According to RPBE on r2SCAN geometries, Wᵢ migration in TaN (P6̄2m) (remark: not checked against measurements; may not be converged with the cell's size) has a solution energy at the highest saddle point, relative to bulk W of 11.93 eV.